{"formula": "ordered Ba0.5Sr0.5", "sg": "Fd-3m", "xc": "r2SCAN+SOC", "average volume per atom [A^3/atom]": 60.0}
{"formula": "La3AsS2", "sg": "Immm", "xc": "SevenNet-0 (machine-learned potential)", "formation enthalpy [eV atom⁻¹]": -2.00}
{"formula": "ScIn2Ga2N5", "sg": "R3m", "xc": "GGA-PBEsol", "calculated minimum direct energy gap [eV]": 0.597}
{"formula": "Bi2GeO5", "sg": "Cmc2_1", "case": "+2% biaxial strain in the (001) plane", "xc": "HISS", "calculated band-gap energy [eV]": 4.49, "experiment": "Bi2GeO5 (orthorhombic, Cmc21): optical gap = 3.35 eV (powder, nanostructure, from absorption edge near 370 nm, nanosheet microflowers, UV-vis diffuse reflectance)"}